DFT results

formula, space group, functional, DOS within ~0.2 eV of EF [states/eV per atom]
Hf3Zr3CoBi2, P-62m, DFT (r2SCAN), 0.670